DFT results

[r2SCAN+rVV10] fluorinated anatase TiO2(001), with 4.7 terminal F per nm², after adsorbing 3.1 HF per nm², 1.28 nm² cell (remark: a rebuilt layer, which a real surface needn't reach; from a provisional projection): back-bond strength as mean ICOHP before modification, Ti–O bonds that stay intact at surface Ti bonding to 1 added F = -4.53 eV, post-modification mean ICOHP of surviving back bonds to O at surface Ti bonded to 1 added F = -4.51 eV